Computed values

When BeP2 (P21/c) (at 5 GPa) is calculated with r2SCAN (remark: doubtful), the average electron effective mass is 0.42 m₀.
We ran PBEsol on triclinic CaGe₂O₅ (#2) and found that its average electron effective mass is 0.34 m₀.
When KPH (P1) (+3% uniaxial strain along [100]) is calculated with PBEsol+D3(BJ), the average electron effective mass is 0.50 m₀.
We ran PBEsol on tetragonal MgIn₂SiN₄ (#121) and found that its average electron effective mass is 0.18 m₀.
We ran LDA on rhombohedral LaH₂Br (#166) and found that its average electron effective mass is 2.65 m₀.
We ran r2SCAN on HfNb2WO10 (P4) (at 10 GPa) (remark: doubtful) and found that its average electron effective mass is 2.13 m₀.
When InAl3SbAs3 (P3m1) is calculated with TASK, the average electron effective mass is 0.15 m₀.
We ran r2SCAN on tetragonal Ba₂Mg₂As₂O (#139) and found that its average electron effective mass is 0.22 m₀.
When rhombohedral BaMnS₂O₈ (#148) is calculated with r2SCAN (remark: doubtful), the average electron effective mass is 8.66 m₀.
We ran r2SCAN on rhombohedral CaSiBr₆ (#148) and found that its average electron effective mass is 2.25 m₀.
We ran PBEsol+SOC on GaAlSTeSe (P1) and found that its average electron effective mass is 0.26 m₀.
We ran HSE06+D3 on trigonal Hf₂Sn₃S₆Se₄ (#156) (at 2 GPa) and found that its average electron effective mass is 0.50 m₀.
We ran PBEsol on Ca2Sr2SiGe (P-4m2) (remark: doubtful) and found that its average electron effective mass is 0.45 m₀.
When cubic SrSnO3 (Pm-3m) (+3% biaxial strain in the (111) plane, other dimensions held) is calculated with GLLB-SC, the average electron effective mass is 0.23 m₀.
When orthorhombic La₂S₂HF (#40) is calculated with PBEsol, the average electron effective mass is 0.43 m₀.
When C10H12N2O8S2 (P-1) is calculated with rVV10 (remark: doubtful), the average electron effective mass is 4.98 m₀.
We ran r2SCAN+rVV10 on Pb4Cd2O4BrCl3 (P1) (+1.5% biaxial strain in the (010) plane) and found that its average electron effective mass is 0.48 m₀.
When Mg5ZnSTe5 (P3m1) is calculated with r2SCAN+SOC, the average electron effective mass is 0.20 m₀.
When triclinic C₈H₉NOS (#2) (at 1.5 GPa) is calculated with HSE06+D3 (remark: doubtful), the average electron effective mass is 3.48 m₀.
When monoclinic Sr₃CoC₃P₂N (#6) is calculated with PBEsol, the average electron effective mass is 1.80 m₀.
We ran r2SCAN on rhombohedral RbBrCl₂ (#166) and found that its average electron effective mass is 1.15 m₀.
We ran r2SCAN+D3(BJ) on orthorhombic carbon disulfide (CS₂) (#60) (remark: doubtful) and found that its average electron effective mass is 1.38 m₀.
We ran r2SCAN on trigonal Pb₅SnS₃Te₃ (#156) (-1.2% uniaxial strain along [0001]) and found that its average electron effective mass is 0.28 m₀.
When rhombohedral Ga₂ScB₂N₅ (#160) is calculated with r2SCAN, the average electron effective mass is 3.27 m₀.